Relaxed structures from a DFT study of Cu on Al's site in LaAlO3 (R-3c)

They can include metastable forms and reference structures, such as a clean host or a free molecule. Learned potentials proposed many of the starting structures, and made any amorphous part.

A periodic cell (Al31CuLa32O96, charge -2), relaxed in HSE06:
160
Lattice="0 0 -13.1112 0 -12.3987 4.3704 -10.7376 6.1994 4.3704" pbc="T T T"
O -1.191 -2.132 -9.917
O -0.182 -4.672 -9.828
O -3.916 -2.479 -9.832
La -5.35 0.003 -9.829
O -2.862 0.003 -9.837
La -2.684 -4.651 -9.706
Al -2.685 1.55 -8.741
O -1.421 -8.768 -7.685
O -2.415 -6.348 -7.75
O -4.299 -4.029 -7.735
O -1.349 -3.559 -7.744
O -4.131 0.946 -7.655
O -7.836 3.106 -7.654
La -5.322 -6.171 -7.608
La -0.047 -6.172 -7.607
La -2.685 -1.602 -7.607
O -5.189 -1.532 -7.643
O -6.814 0.611 -7.647
O -1.44 0.616 -7.642
O -9.485 0.952 -7.638
La -5.365 3.089 -7.645
O -9.508 5.234 -7.645
Cu -2.684 -4.65 -6.556
Al -5.374 0.009 -6.55
Al -8.053 4.649 -6.556
La -0.004 -12.388 -5.466
O -1.238 -10.245 -5.456
O -3.929 -9.916 -5.469
O -0.18 -7.767 -5.468
La -2.684 -7.697 -5.504
O -9.298 -5.598 -5.457
O -6.628 -5.262 -5.48
La -10.726 -3.102 -5.465
O -8.247 -3.108 -5.452
La -5.322 -3.127 -5.504
La -0.047 -3.128 -5.503
O -6.616 -0.942 -5.462
O -1.237 -0.93 -5.474
O -9.297 -0.626 -5.478
La -8.059 1.531 -5.459
O -5.587 1.571 -5.476
O -9.265 3.679 -5.471
O -5.62 -7.811 -5.416
O -4.02 -5.74 -5.367
O -1.07 -5.27 -5.376
O -2.954 -2.952 -5.361
O -3.948 -0.531 -5.427
Al -8.053 -1.55 -4.37
Al -10.697 3.132 -4.405
Al -5.41 -6.232 -4.336
Al -2.692 -1.498 -4.335
La -2.685 -4.649 -3.405
O -2.507 -9.302 -3.274
La -0.019 -9.303 -3.282
O -6.841 -6.779 -3.269
O -1.453 -6.82 -3.279
O -10.52 -4.671 -3.265
La -8.047 -4.63 -3.282
O -5.187 -4.628 -3.283
O -6.81 -2.474 -3.262
O -1.421 -2.489 -3.271
O -9.49 -2.158 -3.278
O -7.859 0.008 -3.289
La -5.381 0.002 -3.276
O -2.456 0.019 -3.274
O -4.138 2.136 -3.273
O -9.478 2.162 -3.261
O -6.809 2.498 -3.284
O -10.486 4.711 -3.325
O -4.178 -7.167 -3.194
O -4.125 -2.095 -3.2
Al -2.69 -7.75 -2.18
Al -10.733 -3.109 -2.191
Al -5.367 -3.094 -2.18
Al -8.043 1.549 -2.179
Al -2.685 1.55 -2.185
O -0.193 -10.85 -1.082
La -2.677 -10.838 -1.094
O -3.909 -8.706 -1.059
O -1.233 -8.366 -1.11
O -6.598 -8.334 -1.096
O -8.271 -6.205 -1.087
La -5.349 -6.188 -1.091
O -2.856 -6.211 -1.076
La -0.02 -6.189 -1.092
O -6.622 -4.051 -1.103
O -1.246 -4.026 -1.081
O -9.293 -3.711 -1.093
O -3.943 -3.724 -1.088
La -8.045 -1.563 -1.094
O -5.579 -1.565 -1.054
La -2.684 -1.574 -1.092
O -0.191 -1.542 -1.098
O -3.911 0.579 -1.09
O -6.577 0.95 -1.116
O -8.239 3.098 -1.088
O -9.215 0.581 -1.049
Al -5.368 -9.298 0.002
Al -0.001 -9.298 -0.001
Al -8.052 -4.65 -0.001
Al -2.685 -4.65 0
Al -10.689 -0.019 0.035
Al -5.368 -0.001 0.002
Al -0.001 -0.001 -0.001
Al -8.053 4.649 0
O -1.458 -9.878 1.09
O -5.178 -7.757 1.098
La -8.04 -7.749 1.094
La -2.685 -7.725 1.092
O -6.811 -5.61 1.066
O -1.426 -5.575 1.088
O -4.123 -5.274 1.081
O -9.487 -5.218 1.11
O -7.833 -3.095 1.086
La -5.349 -3.11 1.092
O -2.513 -3.088 1.076
La -0.02 -3.111 1.091
O -9.501 -0.978 1.108
O -4.136 -0.933 1.11
O -6.826 -0.582 1.091
O -1.46 -0.593 1.06
La -2.692 1.539 1.094
La -8.047 1.56 1.095
O -5.176 1.551 1.082
O -6.808 3.705 1.092
O -9.482 4.037 1.101
La -10.725 6.185 1.089
O -10.497 1.524 1.165
Al -10.732 -6.191 2.18
Al -5.373 -6.195 2.18
Al -0.002 -6.205 2.18
Al -8.053 -1.55 2.185
Al -2.679 -1.549 2.181
Al -10.734 3.096 2.19
Al -5.375 3.091 2.191
O -1.244 -7.204 3.2
O -5.61 -4.624 3.206
O -1.232 -11.435 3.273
La -5.381 -9.285 3.282
O -2.913 -9.318 3.274
O -6.625 -7.137 3.269
O -9.299 -6.805 3.279
O -3.948 -6.81 3.271
La -8.06 -4.66 3.275
O -9.281 -2.518 3.279
O -6.606 -2.121 3.262
O -8.274 -0.005 3.285
O -6.62 2.118 3.261
O -9.296 2.511 3.305
La -8.066 4.649 3.276
Al -2.677 -7.801 4.335
Al -5.418 -3.08 4.336
Al -8.055 1.55 4.372
O -6.892 -3.681 5.419
O -10.528 -1.535 5.425
O -4.132 -8.369 5.474
O -7.868 -6.198 5.459
O -9.53 -4.05 5.487
La -8.061 -1.537 5.464
Al -8.063 -4.649 6.55

A periodic cell (Al31CuLa32O96, charge -1, net moment 1 μB), relaxed in HSE06:
160
Lattice="0 0 -13.1112 0 -12.3987 4.3704 -10.7376 6.1994 4.3704" pbc="T T T"
O -1.566 -0.593 -11.912
La -0.016 -0.004 -9.884
O -0.189 -4.674 -9.8
O -1.259 -2.196 -9.834
O -2.922 -0.04 -9.739
Al -2.681 -7.749 -8.739
Al -0.003 -3.098 -8.742
Al -2.694 1.549 -8.728
La -5.357 -6.201 -7.653
O -2.497 -6.173 -7.681
O -5.163 -1.52 -7.679
O -7.854 3.111 -7.672
La -2.665 -10.857 -7.65
O -1.439 -8.648 -7.627
O -4.115 -8.341 -7.628
La -0.004 -6.183 -7.648
O -4.128 -4.028 -7.634
O -6.8 -3.661 -7.637
O -1.433 -3.697 -7.629
La -8.06 -1.541 -7.645
La -2.677 -1.545 -7.642
O -6.805 0.629 -7.637
O -1.437 0.642 -7.624
O -9.493 0.961 -7.634
O -4.123 0.984 -7.599
O -9.477 5.233 -7.607
Al -2.684 -4.649 -6.555
Al 0 0 -6.556
Al -8.049 4.647 -6.552
Al -5.369 0.007 -6.55
O -1.265 -10.262 -5.475
O -3.942 -9.932 -5.467
La -2.691 -7.76 -5.462
O -3.909 -5.617 -5.467
O -6.557 -5.258 -5.51
O -1.241 -5.27 -5.475
La -5.364 -3.093 -5.462
O -2.888 -3.113 -5.453
La 0 -3.093 -5.464
O -6.615 -0.956 -5.485
O -1.255 -0.954 -5.484
O -9.295 -0.623 -5.481
O -3.935 -0.623 -5.463
La -2.673 1.541 -5.457
La -8.059 1.55 -5.465
O -9.296 3.688 -5.464
O -5.559 -7.769 -5.436
O -0.214 -7.761 -5.42
La -10.727 -3.124 -5.437
O -8.237 -3.106 -5.427
O -5.579 1.53 -5.422
Al -5.366 -6.196 -4.377
Al 0 -6.199 -4.37
Al -2.679 -1.555 -4.37
Al -8.047 -1.535 -4.367
Al -5.369 3.1 -4.37
La -5.372 -9.293 -3.278
O -2.492 -9.269 -3.311
La 0 -9.306 -3.276
O -4.129 -7.122 -3.26
O -6.81 -6.784 -3.278
O -1.441 -6.779 -3.252
La -2.693 -4.65 -3.28
La -8.076 -4.647 -3.3
O -5.178 -4.631 -3.305
O -6.798 -2.461 -3.266
O -1.436 -2.514 -3.315
O -4.114 -2.149 -3.261
O -7.838 0.045 -3.323
La -5.361 -0.005 -3.274
O -2.485 0.007 -3.297
O -9.49 2.184 -3.261
O -4.124 2.167 -3.262
O -6.804 2.531 -3.256
O -10.558 4.672 -3.309
O -10.488 -4.506 -3.249
O -9.47 -2.076 -3.232
Al -2.689 -7.753 -2.182
Al -10.731 -3.061 -2.161
Al -5.369 -3.1 -2.185
Al -0.006 -3.138 -2.209
Al -8.048 1.554 -2.188
Al -2.689 1.552 -2.188
O -0.18 -10.871 -1.061
O -3.934 -8.73 -1.115
O -6.614 -8.367 -1.108
O -1.248 -8.384 -1.109
O -8.253 -6.206 -1.073
La -5.376 -6.195 -1.097
O -6.624 -4.05 -1.109
O -1.267 -4.124 -1.139
O -9.302 -3.686 -1.055
O -3.939 -3.739 -1.104
O -0.25 -1.694 -1.122
O -5.559 -1.569 -1.065
La -2.661 -1.552 -1.07
La -8.045 -1.549 -1.09
O -9.297 0.58 -1.119
O -3.927 0.585 -1.093
O -6.609 0.923 -1.111
O -8.245 3.07 -1.059
La -5.366 3.093 -1.092
O -2.9 -6.245 -1.048
Al -2.691 -4.665 -0.003
Al -8.058 -4.644 -0.001
Al -5.372 -0.004 0.007
Cu 0 0 0
O -10.524 1.562 1.05
O -1.442 -9.888 1.094
La -8.065 -7.74 1.087
O -5.158 -7.729 1.052
La -2.679 -7.75 1.095
O -6.802 -5.577 1.092
O -1.442 -5.577 1.11
O -9.483 -5.245 1.114
O -4.123 -5.243 1.115
O -7.849 -3.086 1.083
La -5.374 -3.106 1.091
O -2.501 -3.093 1.056
La -0.01 -3.075 1.066
O -9.497 -0.93 1.105
O -4.181 -0.941 1.14
O -6.828 -0.583 1.097
La -8.046 1.56 1.092
O -5.179 1.57 1.066
O -6.796 3.733 1.097
O -9.473 4.063 1.105
Al -5.369 -6.206 2.179
Al 0 -6.199 2.185
Al -8.054 -1.551 2.185
Al -2.724 -1.564 2.215
Al -5.369 3.1 2.185
O -1.261 -11.432 3.237
O -6.614 -7.183 3.229
O -2.883 -9.31 3.301
O -1.245 -7.161 3.264
O -9.3 -6.842 3.254
O -3.932 -6.828 3.267
La -8.061 -4.655 3.272
O -5.575 -4.679 3.308
La -2.677 -4.659 3.275
O -9.304 -2.502 3.259
O -3.937 -2.539 3.267
O -6.61 -2.172 3.263
La -10.734 -0.017 3.278
O -8.24 -0.027 3.31
La -5.381 0.001 3.283
O -6.622 2.142 3.258
O -9.298 2.448 3.257
La -8.073 4.657 3.28
Al -8.044 -7.749 4.358
Al -10.735 -3.101 4.372
Al -5.369 -3.1 4.37
Al -8.056 1.55 4.369
O -7.815 -6.159 5.369
O -10.549 -1.525 5.43
La -10.721 -6.195 5.514
O -9.479 -4.003 5.464
Al -8.014 -4.635 6.526
O -9.172 -5.606 7.541

A periodic cell (Al31CuLa32O96, net moment 2 μB), relaxed in HSE06:
160
Lattice="0 0 -13.1112 0 -12.3987 4.3704 -10.7376 6.1994 4.3704" pbc="T T T"
O -0.181 -4.651 -9.832
O -3.926 -2.497 -9.832
O -1.241 -2.162 -9.844
La -5.366 0.005 -9.831
O -2.876 -0.008 -9.825
O -6.617 2.164 -9.832
Al -0.001 -3.1 -8.741
Al -2.685 1.548 -8.742
O -1.436 -8.7 -7.66
O -1.452 -3.705 -7.665
O -2.498 -6.202 -7.645
La 0 -6.199 -7.633
O -4.134 -4.044 -7.648
O -5.174 -1.549 -7.649
La -2.684 -1.545 -7.65
O -6.805 0.611 -7.65
O -1.438 0.617 -7.643
O -4.122 0.941 -7.646
O -7.863 3.098 -7.643
La -5.374 3.096 -7.647
O -9.496 5.255 -7.644
Al 0.001 -9.321 -6.57
Al -2.704 -4.639 -6.57
Al -5.369 0 -6.556
Al 0 0 -6.556
Al -8.053 4.649 -6.556
O -1.249 -10.256 -5.473
O -3.933 -9.915 -5.466
O -0.232 -7.784 -5.484
La -8.049 -7.748 -5.461
O -5.552 -7.75 -5.462
La -2.691 -7.749 -5.458
O -3.929 -5.588 -5.456
O -6.613 -5.262 -5.469
O -1.251 -5.207 -5.491
O -8.241 -3.105 -5.455
La -5.374 -3.098 -5.465
O -2.884 -3.091 -5.471
O -6.617 -0.945 -5.469
O -1.248 -0.936 -5.462
O -9.302 -0.618 -5.467
O -3.933 -0.606 -5.461
La -8.057 1.547 -5.466
O -5.564 1.548 -5.461
La -2.681 1.545 -5.461
O -9.296 3.711 -5.457
La -10.736 6.193 -5.465
Al -5.371 -6.2 -4.369
Cu 0 -6.199 -4.37
Al -8.053 -1.549 -4.37
Al -2.686 -1.548 -4.371
Al -5.369 3.1 -4.37
O -2.498 -9.295 -3.285
La -0.005 -9.305 -3.283
O -4.139 -7.142 -3.263
O -6.815 -6.808 -3.285
O -1.49 -6.786 -3.255
O -10.538 -4.653 -3.284
La -8.048 -4.649 -3.28
O -5.186 -4.648 -3.28
La -2.688 -4.642 -3.283
O -6.805 -2.482 -3.274
O -1.436 -2.487 -3.279
O -9.488 -2.158 -3.273
O -4.12 -2.162 -3.278
O -7.855 0.011 -3.296
La -5.366 -0.003 -3.279
O -2.497 0.001 -3.277
O -9.495 2.165 -3.269
O -4.128 2.157 -3.273
O -6.809 2.503 -3.282
O -10.555 4.651 -3.28
Al -2.703 -7.761 -2.171
Al -5.369 -3.1 -2.185
Al -0.001 -3.078 -2.171
Al -8.035 1.561 -2.2
Al -2.684 1.551 -2.185
O -0.182 -10.851 -1.09
O -3.929 -8.702 -1.088
O -6.61 -8.356 -1.098
O -1.242 -8.364 -1.102
O -8.241 -6.2 -1.093
La -5.372 -6.197 -1.091
O -2.882 -6.211 -1.075
La 0 -6.2 -1.107
O -6.618 -4.037 -1.093
O -1.249 -4.042 -1.097
O -9.301 -3.712 -1.091
O -3.933 -3.717 -1.096
La -8.05 -1.557 -1.088
O -5.552 -1.552 -1.09
La -2.69 -1.55 -1.09
O -0.199 -1.546 -1.087
O -9.248 0.587 -1.115
O -3.923 0.609 -1.085
O -6.599 0.943 -1.107
La -10.733 3.105 -1.088
O -8.24 3.096 -1.085
Al -8.052 -4.651 0.001
Al -2.685 -4.651 0
Al -5.367 0 -0.001
Al 0 0 0
La -0.001 -12.392 1.094
O -1.442 -9.91 1.086
La -8.056 -7.744 1.09
O -5.173 -7.747 1.09
La -2.681 -7.746 1.095
O -6.804 -5.593 1.09
O -1.436 -5.581 1.097
O -9.49 -5.263 1.091
O -4.121 -5.255 1.099
O -7.853 -3.108 1.101
La -5.363 -3.102 1.094
O -2.497 -3.095 1.085
La 0 -3.104 1.095
O -9.486 -0.992 1.121
O -4.124 -0.937 1.099
O -6.809 -0.612 1.086
O -1.442 -0.603 1.093
La -8.047 1.549 1.088
La -2.689 1.549 1.091
O -10.505 1.585 1.113
O -5.185 1.55 1.092
O -6.805 3.716 1.096
O -9.489 4.056 1.103
Al -5.368 -6.199 2.185
Al 0 -6.199 2.185
Al -8.034 -1.56 2.2
Al -2.684 -1.55 2.185
Al -5.369 3.1 2.185
O -1.242 -11.455 3.274
La -5.364 -9.295 3.276
O -2.874 -9.297 3.273
La 0 -9.295 3.275
O -6.616 -7.141 3.276
O -1.249 -7.134 3.278
O -9.3 -6.816 3.273
O -3.933 -6.81 3.279
La -8.054 -4.654 3.28
O -5.564 -4.65 3.279
La -2.68 -4.652 3.275
O -9.285 -2.495 3.295
O -6.604 -2.155 3.277
O -8.24 0.002 3.275
O -9.302 2.501 3.29
Al -8.052 -7.747 4.371
Al -2.684 -7.75 4.37
Al -10.737 -3.099 4.37
Al -5.369 -3.1 4.37
Al -8.054 1.551 4.37
O -4.121 -8.363 5.462
O -7.862 -6.192 5.455
La -5.372 -6.204 5.461
O -9.497 -4.037 5.474
O -6.812 -3.702 5.462
O -10.556 -1.549 5.461
La -8.058 -1.548 5.466
O -9.488 0.935 5.462
Al -8.054 -4.649 6.556
O -9.296 -5.597 7.648

A periodic cell (Al31CuLa32O96, charge +1, net moment 1 μB), relaxed in HSE06:
160
Lattice="0 0 -13.1112 0 -12.3987 4.3704 -10.7376 6.1994 4.3704" pbc="T T T"
O -1.245 -2.187 -9.861
O -1.242 -7.144 -9.831
La -2.686 -4.662 -9.826
O -0.167 -4.664 -9.812
O -3.928 -2.518 -9.822
O -2.879 -0.031 -9.783
La -0.01 -0.01 -9.829
O -6.619 2.165 -9.83
Al -2.679 -7.756 -8.741
Al -0.005 -3.098 -8.743
Al -2.687 1.547 -8.739
O -2.51 -6.191 -7.666
O -1.444 -3.707 -7.652
O -5.193 -1.525 -7.673
O -7.891 3.13 -7.667
O -1.431 -8.682 -7.63
La -0.001 -6.186 -7.647
O -4.131 -4.019 -7.612
La -2.688 -1.547 -7.641
O -6.815 0.643 -7.625
O -1.443 0.638 -7.622
O -4.126 0.959 -7.633
O -9.567 5.254 -7.631
Al -2.679 -4.651 -6.551
Al -8.02 -4.632 -6.581
Al -5.369 0.006 -6.552
Al 0 0 -6.556
Al -0.011 -9.262 -6.528
O -1.242 -10.26 -5.483
O -3.928 -9.939 -5.487
La -2.693 -7.747 -5.455
O -9.208 -5.636 -5.493
O -6.577 -5.271 -5.509
O -1.23 -5.278 -5.49
La -10.715 -3.073 -5.47
La -5.354 -3.094 -5.468
La -0.001 -3.098 -5.473
O -6.61 -0.942 -5.463
O -1.241 -0.939 -5.453
O -9.296 -0.64 -5.488
O -3.923 -0.629 -5.476
La -8.054 1.542 -5.461
La -2.679 1.546 -5.471
O -9.296 3.717 -5.475
O -5.526 -7.763 -5.443
O -0.182 -7.761 -5.434
O -3.907 -5.597 -5.446
O -8.215 -3.117 -5.441
O -2.843 -3.113 -5.431
O -5.551 1.536 -5.436
Al -5.363 -6.197 -4.374
Al 0 -6.199 -4.37
Al -8.05 -1.55 -4.374
Al -2.678 -1.545 -4.36
Al -5.369 3.1 -4.37
La -5.363 -9.301 -3.276
O -2.506 -9.278 -3.311
La 0.001 -9.301 -3.268
O -6.834 -6.803 -3.298
O -1.449 -6.794 -3.276
O -10.51 -4.665 -3.326
La -8.022 -4.639 -3.291
O -5.205 -4.634 -3.3
La -2.692 -4.647 -3.28
O -6.809 -2.457 -3.253
O -9.504 -2.168 -3.282
O -4.121 -2.156 -3.275
O -7.889 0.015 -3.305
La -5.383 -0.006 -3.285
O -2.504 0.018 -3.276
O -9.497 2.19 -3.257
O -4.142 2.176 -3.253
O -6.819 2.505 -3.28
O -10.573 4.665 -3.301
La -8.058 4.653 -3.27
O -4.138 -7.116 -3.244
O -1.43 -2.461 -3.236
Al -8.014 -7.761 -2.162
Al -2.684 -7.75 -2.184
Al -5.369 -3.1 -2.185
Al -8.054 1.55 -2.186
Al -2.724 1.561 -2.209
O -0.165 -10.864 -1.069
O -3.918 -8.704 -1.091
O -6.596 -8.375 -1.117
O -1.24 -8.389 -1.113
O -8.233 -6.218 -1.094
La -5.355 -6.194 -1.085
O -2.849 -6.215 -1.065
La 0.001 -6.213 -1.094
O -6.617 -4.044 -1.096
O -1.234 -4.032 -1.089
O -9.308 -3.738 -1.134
O -3.929 -3.742 -1.117
La -8.046 -1.552 -1.09
O -5.532 -1.565 -1.071
La -2.716 -1.56 -1.08
O -9.289 0.595 -1.094
O -3.904 0.603 -1.072
O -6.6 0.917 -1.127
O -8.231 3.079 -1.059
La -5.375 3.101 -1.094
O -0.228 -1.535 -1.044
Al -8.059 -4.654 -0.011
Al -2.688 -4.65 0.004
Al -5.374 -0.002 0.004
Cu 0 0 0
O -1.442 -9.916 1.105
O -5.187 -7.735 1.066
La -2.684 -7.741 1.091
O -6.814 -5.571 1.105
O -1.442 -5.56 1.118
O -9.497 -5.26 1.082
O -4.128 -5.257 1.092
O -7.895 -3.087 1.061
La -5.383 -3.106 1.098
O -2.523 -3.083 1.07
La -0.022 -3.127 1.1
O -9.508 -0.921 1.12
O -4.16 -0.928 1.139
O -6.83 -0.603 1.076
O -1.53 -0.563 1.123
La -8.045 1.548 1.085
O -10.556 1.562 1.064
O -5.211 1.564 1.073
La -2.712 1.566 1.103
O -6.809 3.74 1.116
O -9.496 4.061 1.113
Al -5.369 -6.206 2.182
Al 0 -6.199 2.185
Al -2.718 -1.567 2.211
Al -8.059 -1.549 2.18
Al -10.727 3.063 2.158
Al -5.369 3.1 2.185
O -6.607 -2.18 3.241
O -1.17 -11.453 3.26
O -2.847 -9.33 3.297
O -6.612 -7.159 3.263
O -9.295 -6.837 3.252
O -3.923 -6.843 3.254
La -8.05 -4.652 3.27
O -5.544 -4.675 3.303
O -9.294 -2.493 3.282
O -8.227 -0.008 3.296
La -5.379 0.001 3.283
O -9.307 2.482 3.26
La -8.026 4.633 3.267
Al -8.05 -7.746 4.368
Al -10.733 -3.102 4.372
Al -5.369 -3.1 4.37
Al -8.059 1.556 4.37
O -7.859 -6.168 5.413
O -10.57 -1.535 5.442
O -4.118 -8.365 5.459
La -10.728 -6.189 5.458
La -5.359 -6.201 5.458
O -9.492 -4.012 5.491
O -6.809 -3.682 5.451
La -8.051 -1.537 5.456
O -9.496 0.945 5.461

A periodic cell (Al31CuLa32O96, charge +2), relaxed in HSE06:
160
Lattice="0 0 -13.1112 0 -12.3987 4.3704 -10.7376 6.1994 4.3704" pbc="T T T"
O -1.416 -0.619 -12.025
Al -2.682 -1.552 -10.925
O -0.168 -4.636 -9.827
O -3.929 -2.477 -9.824
O -1.229 -2.179 -9.848
O -2.844 -0.002 -9.833
La -0.056 0.013 -9.826
O -6.637 2.175 -9.814
Al -5.37 -3.1 -8.738
Al -0.056 -3.117 -8.703
Al -2.684 1.55 -8.741
O -1.427 -8.682 -7.653
O -2.501 -6.197 -7.657
O -6.811 0.635 -7.65
O -4.112 0.917 -7.652
O -4.117 -8.365 -7.639
La 0 -6.21 -7.644
O -4.125 -4.033 -7.644
O -1.452 -3.712 -7.642
O -5.201 -1.549 -7.641
La -2.704 -1.543 -7.634
O -1.425 0.626 -7.649
O -9.469 0.945 -7.639
O -7.79 3.147 -7.627
O -9.49 5.172 -7.622
Al 0 -9.302 -6.557
Al -2.684 -4.65 -6.556
Al -5.369 0.003 -6.554
Cu -8.053 4.649 -6.556
Al -5.372 -9.294 -6.548
Al -8.056 -4.655 -6.548
O -1.257 -10.216 -5.46
O -3.943 -9.925 -5.462
La -2.665 -7.756 -5.477
O -0.168 -7.751 -5.47
O -3.917 -5.587 -5.469
O -1.244 -5.267 -5.467
O -8.222 -3.105 -5.458
La -5.369 -3.089 -5.467
O -2.868 -3.102 -5.454
O -6.627 -0.915 -5.462
O -1.252 -0.934 -5.472
O -9.313 -0.633 -5.464
O -3.941 -0.618 -5.458
La -8.036 1.494 -5.456
La -2.668 1.541 -5.458
O -5.55 1.572 -5.473
O -9.219 3.668 -5.482
O -5.554 -7.748 -5.435
O -9.302 -5.587 -5.435
O -6.616 -5.288 -5.448
Al -5.313 -6.182 -4.408
Al -2.683 -1.55 -4.368
Al -8.053 -1.55 -4.37
Al -5.326 3.06 -4.333
La -5.313 -9.312 -3.285
O -2.525 -9.297 -3.278
La -0.01 -9.294 -3.274
O -4.14 -7.12 -3.263
O -6.887 -6.768 -3.258
O -1.44 -6.822 -3.287
O -10.556 -4.672 -3.268
O -5.2 -4.664 -3.284
La -8.07 -4.594 -3.284
La -2.669 -4.639 -3.282
O -6.794 -2.467 -3.276
O -1.424 -2.473 -3.269
O -9.479 -2.185 -3.278
O -4.114 -2.177 -3.272
O -7.885 0.005 -3.283
La -5.365 -0.02 -3.264
O -2.501 -0.003 -3.278
La -0.001 -0.002 -3.292
O -9.49 2.188 -3.293
O -4.115 2.152 -3.267
O -6.804 2.488 -3.306
O -10.553 4.648 -3.305
La -8.053 4.65 -3.257
Al -2.687 -7.748 -2.186
Al -5.371 -3.101 -2.184
Al -2.684 1.55 -2.185
Al -8.05 1.555 -2.192
Al -10.734 6.194 -2.192
O -0.167 -10.855 -1.097
O -3.952 -8.68 -1.086
O -1.256 -8.377 -1.103
O -6.616 -8.272 -1.119
O -8.316 -6.247 -1.113
La -5.329 -6.157 -1.086
O -2.847 -6.202 -1.09
La -0.015 -6.213 -1.106
O -6.638 -4.045 -1.102
O -1.251 -4.021 -1.087
O -9.295 -3.735 -1.09
O -3.945 -3.735 -1.097
O -5.546 -1.558 -1.084
La -2.693 -1.556 -1.096
La -8.054 -1.531 -1.088
O -0.164 -1.539 -1.073
O -9.304 0.631 -1.096
O -3.931 0.614 -1.083
O -6.616 0.93 -1.106
La -10.736 3.098 -1.078
O -8.223 3.1 -1.097
Al 0 -9.3 -0.002
Al -8.04 -4.593 0.037
Al -2.684 -4.65 0
Al -10.736 0.001 -0.002
Al -5.369 0.001 0.002
Al -8.053 4.649 0
O -1.438 -9.913 1.083
O -5.205 -7.76 1.074
La -2.676 -7.743 1.097
O -6.808 -5.584 1.069
O -1.424 -5.564 1.097
O -9.47 -5.275 1.073
O -4.117 -5.278 1.087
O -7.861 -3.086 1.1
La -5.354 -3.086 1.106
O -2.522 -3.097 1.09
La -0.04 -3.142 1.086
O -9.489 -0.935 1.088
O -4.113 -0.922 1.103
O -6.802 -0.612 1.092
O -10.558 1.548 1.102
La -8.051 1.551 1.078
O -5.201 1.556 1.097
La -2.701 1.559 1.088
O -6.8 3.727 1.101
O -9.482 4.025 1.096
Al -5.375 -6.2 2.178
Al -8.053 -1.55 2.185
Al -10.731 3.1 2.192
O -1.254 -11.451 3.267
La -5.368 -9.297 3.293
O -2.868 -9.296 3.278
La -0.003 -9.279 3.264
O -6.624 -7.124 3.275
O -1.255 -7.122 3.272
O -9.306 -6.827 3.27
O -3.945 -6.826 3.269
La -8.055 -4.65 3.292
La -2.7 -4.66 3.282
O -5.548 -4.648 3.268
O -9.304 -2.488 3.278
O -6.617 -2.164 3.283
O -8.245 -0.013 3.271
La -5.359 -0.005 3.274
O -9.299 2.484 3.301
La -8.053 4.649 3.257
Al -0.043 -12.359 4.333
Al -8.066 1.493 4.333
Al -2.686 -7.749 4.368
La -5.371 -6.198 5.449
O -7.883 -6.2 5.468
O -9.491 -4.03 5.477
O -6.802 -3.731 5.467
La -8.053 -1.569 5.459
O -10.561 -1.542 5.454
Al -10.735 0.001 6.555
